a free-standing (101) film of 8 cation layers cut from polar orthorhombic (Pca21) HfO2, polar axis c, with 2 × (OH⁻ added on the positive face and H⁺ added on the negative face) per 36 Å² cell by r²SCAN+rVV10 (remark: not checked against measurements; sensitive to the arrangement of H; the k-mesh can miss a band edge) => EA (bulk band edge, positive polar face) 0.47 eV, electron affinity of the P− face measured from the bulk EC 0.47 eV
a free-standing (001) film of 7 cation layers cut from tetragonal (P42/nmc) ZrO2, indexed on a 3.6 × 3.6 × 5.2 Å cell, bare by HSE06 on r²SCAN+rVV10 geometries (remark: not checked against measurements; the k-mesh can miss a band edge) => electron affinity (EA) based on the bulk conduction band edge, averaged over the top and bottom surfaces 3.17 eV
M-phase (P21/c) Hf0.5Zr0.5O2 (-111) film with 5 layers of metal ions and vacuum on both sides, Hf and Zr planes interleaved one by one, top and bottom faces each gaining 4 O as peroxide per 44 Å² cell by one-shot HSE06 on r²SCAN+rVV10 orbitals and geometries (remark: not checked against measurements; the k-mesh can miss a band edge) => electron affinity from the bulk band edge for the surface with the higher vacuum level 4.18 eV, bulk-referenced electron affinity (lower-vacuum-level side) 4.13 eV
6-cation-layer brookite TiO2(001) slab in vacuum, 2 oxygen per 50 Å² of each face exchanged for 2 fluorine apiece, indices for lattice parameters 9.2, 5.4 and 5.1 Å by r²SCAN+rVV10 (remark: not checked against measurements; the k-mesh can miss a band edge) => electron affinity from the bulk band edge for the surface with the higher vacuum level 5.51 eV, bulk-referenced electron affinity (lower-vacuum-level side) 5.26 eV
substrate-free SnO2 film (tetragonal rutile, P42/mnm) with (101) orientation and 7 layers of cations, clean surface by one-shot HSE06 on r²SCAN+rVV10 orbitals and geometries (remark: not checked against measurements; a one-shot gap may be too wide; the k-mesh can miss a band edge) => average electron affinity (EA) of the top and bottom surfaces 6.00 eV, theoretical band gap (counting any surface states) 2.39 eV
(110)-cut slab of B1-MgO (Fm-3m) with 10 cationic layers and vacuum on both sides, 2×2 cell, with 2 × (O replaced by 2 F) on each face per 50 Å² cell by r²SCAN+rVV10 (remark: not checked against measurements; the k-mesh can miss a band edge) => electron affinity (EA) based on the bulk conduction band edge, averaged over the top and bottom surfaces 1.92 eV